* CoSi2 (Fm-3m), Al on Si's site near Si on Co's site: DFT-r2SCAN Al offset from the closest perfect-lattice Si site 0.11 Å